Computed values

Ta4AlSn [I422] | DFT-HSE06 | bulk modulus 189 GPa